Simulation summary

Task: estimate the rSCAN result for Ir2BiSbSe2 (P21) (remark: doubtful: it includes the strain energy of another functional's geometry).
Answer: formation energy -0.4 eV/atom

Q: What does DFT-HSE06 give for a (100) thin film of KLiS (about 13 Å thick)?
A: The ionization potential is 4.7 eV.

Task: estimate the r²SCAN+D4 result for Ba₈BO₁₅ (Cm).
Answer: computed widest gap near the Fermi level 2.162 eV and computed gap between filled and empty levels 0.000 eV

Q: What does r²SCAN+SOC give for a neutral Al vacancy (site 4 of 5) in Sr2GaAl7 (P-4m2) (40-atom cell)?
A: The density of states within about 0.4 eV of the Fermi level is 0.273 states/eV per atom.

Task: estimate the AM05 result for the Rb₂PdH₄(100) surface (P4₂/mnm) (11.6 Å film) (remark: doubtful: it includes the strain energy of another functional's geometry).
Answer: surface energy 0.2 J/m2

Q: What does DFT-r2SCAN give for Se_Cl in a sheet of CaZnAsCl (1 in 8)?
A: The lattice constant a is 4.125 Å, the height between the outermost atoms is 10.07 Å, the mean distance from the doped site to its 3 nearest neighbours is 2.719 Å and the change in area per atom is -0.361 %.

Q: What does DFT-r2SCAN give for Ti₆VMoC₆N₂ (Pm)?
A: The formation energy is -1.1 eV/atom.

Q: What does DFT-HSE06 give for the phi-AgIn₂(100) surface (I4/mcm) (13.6 Å film)?
A: The work function is 4.0 eV.

Q: What does LAK give for NbWSe₄ (Cm)?
A: The density of states within about 0.4 eV of the Fermi level is 0.391 states/eV per atom.

Task: estimate the vdW-DF3-opt1 result for v_Ge⁰ in ordered Si₀.₅Ge₀.₁₂₅Sn₀.₃₇₅ (Pmm2) (32-atom cell, from the pure elements) (remark: doubtful: it includes the strain energy of another functional's geometry).
Answer: formation energy 1.6 eV

Q: What does DFT-r2SCAN give for the Ti₄MoIr₃(100) surface (I4/mmm) (10.9 Å film)?
A: The mean distance to the nearest neighbour is 2.618 Å, the distance between the film's outermost nuclei is 8.913 Å and the shortest distance between two atoms is 2.514 Å.

As measured, BN (cubic, F-43m) has an electron affinity of -0.3 eV.
Q: What does rev-vdW-DF2 give for a two-dimensional structure of h-BN (1 layer)?
A: The electron affinity is 1.7 eV.

Q: What does PET-OMat-S (machine-learned potential) give for AgCu₃ (R3̄m) (remark: without LO-TO splitting)?
A: The highest zone-center phonon is 246 cm-1.

Task: estimate the DFT-HSE06 result for Ti₂TaVO₈ (Imm2).
Answer: formation energy -3.0 eV/atom

Q: What does DFT-r2SCAN give for Ba₂LaTaO₆ (C2/m)?
A: The computed band gap is 4.1 eV.

Q: What does DFT-r2SCAN give for Tl₄NiPtBr₈ (I4/mmm)?
A: The electron effective mass is 0.98 m_e.